DFT results

1. alpha-quartz SiO2 [P3221], interstitial Fe, net spin 3 μB at charge -1 and 2 μB at charge -2, in a metastable form at charge -1: DD-r2SCAN (remark: a real capture probably passes through an excited state; such barriers missed their lab check, and real ones can be far lower) classical capture barrier from the configuration-coordinate curves (electron capture at charge -1) 0.03 eV, Marcus capture barrier (electron capture at charge -1) 0.03 eV
2. amorphous InGaZnO4 of low density (5.53 g/cm³), Ga atom (bonded to 4 O at 1.82 to 1.87 Å) (the lower in coupling of 2 such), defect-free, quenched sample 8: LAK on r2SCAN geometries (remark: such values missed their lab check; a learned potential made the glass) quadrupole coupling C_Q of ⁷¹Ga -10.3 MHz